Simulation summary

| Compound | System | Method | Remark | Result |
|---|---|---|---|---|
| InGaZnO4 with an amorphous structure | O atom (bonded to 1 In, 1 Ga and 2 Zn; 3.07 Å from the defect) at interstitial H (charge -1; as H on metal; nearest metals In at 1.9 Å, Ga at 2.0 Å, Zn at 2.6 Å, Ga at 3.1 Å and Zn at 3.4 Å) | r²SCAN | not checked against measurements; a learned potential made the glass; usually not the lowest form at this charge; without the cell's charged background, about 0.2 eV higher per unit of positive charge; with the core hole its sign may differ | initial-state O 1s binding-energy shift (relative to its element's mean in the defect-free film) -0.08 eV; initial-state O 1s binding-energy shift (relative to the same atom without the defect) -0.02 eV |
| clean Pt(111) surface | reaction Hf(NMe2)4 → C8H23HfN4* + H* (by C-H scission; Hf(NMe2)4 = tetrakis(dimethylamido)hafnium) at a full inhibitor layer of ethanol (bound by EtOH → C2H5O* + ½ H2; 4.2 per nm²), 1.67 nm² supercell, gas pressure 10 Pa | transition-state theory on r2SCAN+rVV10 | not checked against measurements; assumes that the H is carried off; from a constrained structure, not a true saddle; the reference layer relaxed to a lower form; with estimated vibrations | log10 of the net rate per site in s⁻¹, ignoring competing reactions (150 °C) 4.1; log10 of the net rate per site in s⁻¹, ignoring competing reactions (250 °C) 3.3; log10 of the net rate per site in s⁻¹, ignoring competing reactions (350 °C) 1.8 |